B3LYP-D4/C-PCM run on third transition state in the aqueous cleavage of the Si-N bond of SiF3-N(SiH3)2 (a cluster model of silicon nitride) by H3PO4 with H3O⁺, 3 further explicit waters, etchant at 1 mol/L, its parts already together, associative path; at this point: Si-N breaks finished: Si-N distance (bond to the leaving group) = 2.645 Å, magnitude of the imaginary frequency = 73 cm-1
B3LYP-D4/C-PCM run on transition state 2 of the Si(NH2)3-N(SiH3)2 + HF2⁻ reaction in water (Si-N cleavage, silicon nitride cluster model), 3 further explicit waters, etchant at 1 mol/L, associative path; at this point: Si-N breaks and H transfer finished: Si-N distance (bond to the leaving group) = 3.110 Å, magnitude of the imaginary frequency = 76 cm-1
B3LYP-D4/C-PCM run on sixth transition state in the aqueous cleavage of the Si-N bond of Si(NH2)3-NHSiH3 (a cluster model of silicon nitride) by acetic acid, 3 further explicit waters, etchant at 1 mol/L, associative path; at this point: Si-N breaks finished: Si-N distance (bond to the leaving group) = 2.628 Å, magnitude of the imaginary frequency = 96 cm-1
B3LYP-D4/C-PCM run on fourth intermediate in the aqueous cleavage of the Si-N bond of Si(NHSiH3)3-NH2 (a cluster model of silicon nitride) by water (helped by H3PO4), 3 further explicit waters, etchant at 1 mol/L, associative path; at this point: adduct finished: Si-N distance (bond to the leaving group) = 1.992 Å
B3LYP-D4/C-PCM run on transition state 2 of the Si(OH)3-N(SiH3)2 + H2PO4⁻ reaction in water (Si-N cleavage, silicon nitride cluster model), 3 further explicit waters, etchant at 1 mol/L, associative path; at this point: H transfer finished: Si-N distance (bond to the leaving group) = 1.845 Å, magnitude of the imaginary frequency = 998 cm-1
ωB97X-D3(BJ) run on gas-phase silylation reaction SiH3N(CH3)2 + SiH2Cl2 → SiH3SiHCl2 + HN(CH3)2 finished: Si-N distance (reacting bond in the first reactant) = 1.72 Å, Si-N Mayer bond order (reacting bond in the first reactant) = 1.11, Hirshfeld charge on the Si in the first reactant = 0.34 e, H-Si distance (reacting bond in the second reactant) = 1.47 Å, H-Si Mayer bond order (reacting bond in the second reactant) = 0.94
ωB97X-D3(BJ) run on gas-phase reaction Si(CH3)3(NHSi(CH3)3) + Si(NH2)4 → Si(CH3)3(NH2) + Si(CH3)3(NHSi(NH2)3), second reactant: a molecular model of an amino group; surface modeled: silicon nitride finished: Si-N distance (reacting bond in the first reactant) = 1.73 Å, Si-N Mayer bond order (reacting bond in the first reactant) = 1.08, Hirshfeld charge on the Si at the reaction site in the first reactant = 0.42 e, Si-N distance (reacting bond in the second reactant) = 1.72 Å, Si-N Mayer bond order (reacting bond in the second reactant) = 1.18, Hirshfeld charge on the Si in the second reactant = 0.46 e
B3LYP-D4/C-PCM run on the first transition state in the aqueous cleavage of the Si-N bond of Si(OH)3-N(SiH3)2 (a cluster model of silicon nitride) by acid hydrolysis with H3O⁺, 3 further explicit waters, etchant at 1 mol/L, associative path; at this point: Si-O forms finished: Si-N distance (bond to the leaving group) = 1.875 Å, magnitude of the imaginary frequency = 100 cm-1, Si-O distance (forming bond) = 2.431 Å, angle between the forming bond and the bond to the leaving group = 175 degrees
B3LYP-D4/C-PCM run on second transition state for Si-N bond cleavage in the silicon nitride cluster model Si(NH2)2F-NHSiH3 by H3PO4 in water, 1 further explicit water, etchant at 1 mol/L, associative path; at this point: 2 H transfers finished: Si-N distance (bond to the leaving group) = 1.717 Å, magnitude of the imaginary frequency = 310 cm-1
B3LYP-D4/C-PCM run on the third transition state in the aqueous cleavage of the Si-N bond of Si(OSiH3)(NH2)2-NHSiH3 (a cluster model of silicon oxynitride) by water, 3 further explicit waters, in pure water, associative path; at this point: H transfer finished: Si-N distance (bond to the leaving group) = 2.021 Å, magnitude of the imaginary frequency = 509 cm-1
B3LYP-D4/C-PCM run on fourth transition state in the aqueous cleavage of the Si-N bond of Si(NH2)(OH)2-NHSiH3 (a cluster model of silicon nitride) by HF, 3 further explicit waters, etchant at 1 mol/L, associative path; at this point: Si-N breaks finished: Si-N distance (bond to the leaving group) = 2.444 Å, magnitude of the imaginary frequency = 154 cm-1
ωB97X-D3(BJ) run on gas-phase reaction Si(CH3)3(NHSi(CH3)3) + HOSiH2OSiH2OH → Si(CH3)3(OSiH2OSiH2OH) + Si(CH3)3(NH2), second reactant: a molecular model of a pair of neighbouring silanols; surface modeled: silica finished: Si-N distance (reacting bond in the first reactant) = 1.73 Å, Si-N Mayer bond order (reacting bond in the first reactant) = 1.08, Hirshfeld charge on the Si at the reaction site in the first reactant = 0.42 e, H-O distance (shorter reacting bond in the second reactant) = 0.96 Å, H-O Mayer bond order (shorter reacting bond in the second reactant) = 0.94, H-O distance (longer reacting bond in the second reactant) = 0.97 Å
B3LYP-D4/C-PCM run on the third transition state in the aqueous cleavage of the Si-N bond of Si(OH)3-NH2 (a cluster model of silicon nitride) by OH⁻, 4 further explicit waters, etchant at 1 mol/L, associative path; at this point: H transfer finished: Si-N distance (bond to the leaving group) = 2.028 Å, magnitude of the imaginary frequency = 552 cm-1
B3LYP-D4/C-PCM run on the first intermediate in the aqueous cleavage of the Si-N bond of Si(NH2)F2-NHSiH3 (a cluster model of silicon nitride) by water, 3 further explicit waters, in pure water, associative path; at this point: adduct finished: Si-N distance (bond to the leaving group) = 1.722 Å, Si-O distance (new bond) = 1.922 Å, angle between the new bond and the bond to the leaving group = 91 degrees
B3LYP-D4/C-PCM run on second intermediate in the aqueous cleavage of the Si-N bond of SiF3-N(SiH3)2 (a cluster model of silicon nitride) by H3PO4 with H3O⁺, 3 further explicit waters, etchant at 1 mol/L, its parts already together, associative path; at this point: adduct finished: Si-N distance (bond to the leaving group) = 1.952 Å, Si-O distance (new bond) = 1.656 Å, angle between the new bond and the bond to the leaving group = 88 degrees
B3LYP-D4/C-PCM run on first transition state in the aqueous cleavage of the Si-N bond of Si(NH2)3-NH2 (a cluster model of silicon nitride) by F⁻, 3 further explicit waters, etchant at 1 mol/L, associative path; at this point: Si-F forms finished: Si-N distance (bond to the leaving group) = 1.761 Å, magnitude of the imaginary frequency = 164 cm-1, Si-F distance (forming bond) = 2.358 Å, angle between the forming bond and the bond to the leaving group = 79 degrees
B3LYP-D4/C-PCM run on first transition structure in the reaction where HF cleaves the Si–N bond of Si(NHSiH3)2(NH2)–NH2 (a molecular model of silicon nitride) in water, 3 further explicit waters, etchant at 1 mol/L, associative path; at this point: Si-F forms finished: Si-N distance (bond to the leaving group) = 1.714 Å, magnitude of the imaginary frequency = 93 cm-1, Si-F distance (forming bond) = 2.439 Å, angle between the forming bond and the bond to the leaving group = 78 degrees
ωB97X-D3(BJ) run on transition state of the gas-phase reaction Si(CH3)3(NHSi(CH3)3) + SiH(OSiH3)3 → Si(CH3)3(Si(OSiH3)3) + Si(CH3)3(NH2), singlet path; second reactant: a molecular model of a hydride; surface modeled: silica finished: Si-N distance (breaking bond) = 1.89 Å, Si-N Mayer bond order (breaking bond) = 0.75, H-Si distance (breaking bond) = 2.43 Å, H-Si Mayer bond order (breaking bond) = 0.14, Si-Si distance (forming bond) = 3.07 Å, Si-Si Mayer bond order (forming bond) = 0.32
B3LYP-D4/C-PCM run on SiF3-NHSiH3 cluster model of silicon nitride at the third transition state of Si–N cleavage by H2PO4⁻(aq), 3 further explicit waters, etchant at 1 mol/L, associative path; at this point: Si-O forms and H transfer finished: Si-N distance (bond to the leaving group) = 1.935 Å, magnitude of the imaginary frequency = 86 cm-1, Si-O distance (forming bond) = 3.011 Å, angle between the forming bond and the bond to the leaving group = 92 degrees
ωB97X-D3(BJ) run on gaseous Si(NC4H8), name: (pyrrolidino)silicon finished: Si-N distance = 1.699 Å
B3LYP-D4/C-PCM run on fifth transition state in the aqueous cleavage of the Si-N bond of Si(CH3)(NH2)2-NHSiH3 (a cluster model of SiCN) by HF, 3 further explicit waters, etchant at 1 mol/L, associative path; at this point: H transfer finished: Si-N distance (bond to the leaving group) = 1.943 Å, magnitude of the imaginary frequency = 992 cm-1
B3LYP-D4/C-PCM run on third transition state in the aqueous cleavage of the Si-N bond of Si(OH)3-NH2 (a cluster model of silicon nitride) by water (helped by NH4⁺), 3 further explicit waters, etchant at 1 mol/L, associative path; at this point: Si-N breaks finished: Si-N distance (bond to the leaving group) = 2.409 Å, magnitude of the imaginary frequency = 180 cm-1
B3LYP-D4/C-PCM run on silicon nitride cluster model Si(OH)3-NH2 at the first transition state of its H3PO4-facilitated Si–N hydrolysis in water, 3 further explicit waters, etchant at 1 mol/L, associative path; at this point: Si-O forms finished: Si-N distance (bond to the leaving group) = 1.835 Å, magnitude of the imaginary frequency = 68 cm-1, Si-O distance (forming bond) = 2.814 Å, angle between the forming bond and the bond to the leaving group = 172 degrees
ωB97X-D3(BJ) run on the transition state of the gas-phase reaction Si(CH3)3(NHSi(CH3)3) + cyclo[OSiH2OSiH2] → Si(CH3)3(NHSiH2OSiH2OSi(CH3)3), singlet path; second reactant: a molecular model of a siloxane ring of two Si; surface modeled: silica finished: Si-N distance (forming bond) = 1.85 Å, Si-N Mayer bond order (forming bond) = 0.80
B3LYP-D4/C-PCM run on fifth transition state in the aqueous cleavage of the Si-N bond of Si(NH2)2F-NHSiH3 (a cluster model of silicon nitride) by HF2⁻, 3 further explicit waters, etchant at 1 mol/L, associative path; at this point: Si-N breaks finished: Si-N distance (bond to the leaving group) = 2.494 Å, magnitude of the imaginary frequency = 109 cm-1
B3LYP-D4/C-PCM run on second intermediate in the aqueous cleavage of the Si-N bond of Si(NH2)3-N(CH3)2 (a cluster model of SiCN) by F⁻, 3 further explicit waters, etchant at 1 mol/L, associative path; at this point: adduct finished: Si-N distance (bond to the leaving group) = 2.065 Å, Si-F distance (new bond) = 1.738 Å, angle between the new bond and the bond to the leaving group = 177 degrees
B3LYP-D4/C-PCM run on transition state 2 of the SiF3-NHSi(OH)3 + OH⁻ reaction in water (Si-N cleavage, silicon nitride cluster model), 3 further explicit waters, etchant at 1 mol/L, associative path; at this point: Si-O forms finished: Si-N distance (bond to the leaving group) = 1.769 Å, magnitude of the imaginary frequency = 58 cm-1, Si-O distance (forming bond) = 2.466 Å, angle between the forming bond and the bond to the leaving group = 86 degrees
ωB97X-D3(BJ) run on transition structure for the gas-phase conversion of NH3 and Si(OH)(OSiH3)3 into H2O and Si(NH2)(OSiH3)3, singlet path; second reactant: a molecular model of a lone silanol; surface modeled: silica finished: Si-N distance (forming bond) = 1.87 Å, Si-N Mayer bond order (forming bond) = 0.83
ωB97X-D3(BJ) run on the product complex of the gas-phase ligand exchange Cu(Me-amd) + Si2H6 → CuH + CH3NC(CH3)N(CH3)SiH2SiH3, singlet; Me-amd: N,N'-dimethylacetamidinate finished: Si-N distance (bond that the reaction forms) = 1.79 Å, Si-N Mayer bond order (bond that the reaction forms) = 0.94
B3LYP-D4/C-PCM run on first intermediate in the aqueous cleavage of the Si-N bond of Si(NH2)3-NH2 (a cluster model of silicon nitride) by F⁻ with NH4⁺, 3 further explicit waters, etchant at 1 mol/L, its parts already together, associative path; at this point: adduct finished: Si-N distance (bond to the leaving group) = 1.757 Å, Si-F distance (new bond) = 1.722 Å, angle between the new bond and the bond to the leaving group = 92 degrees
B3LYP-D4/C-PCM run on first intermediate in the aqueous cleavage of the Si-N bond of Si(OH)2-NH in the ring Si(OH)2NH(SiH2NH) (a cluster model of silicon nitride) by water (helped by H3PO4), 3 further explicit waters, etchant at 1 mol/L, associative path; at this point: adduct finished: Si-N distance (bond to the leaving group) = 1.736 Å
B3LYP-D4/C-PCM run on third transition state in the aqueous cleavage of the Si-N bond of Si(NHSiH3)(OSiH3)(OH)-NHSiH3 (a cluster model of silicon oxynitride) by acid hydrolysis with H3O⁺, 3 further explicit waters, etchant at 1 mol/L, associative path; at this point: H transfer finished: Si-N distance (bond to the leaving group) = 2.026 Å, magnitude of the imaginary frequency = 952 cm-1